First-principles data

According to PBE, a sheet of Ga3S2Te has an EA of 4.00 eV.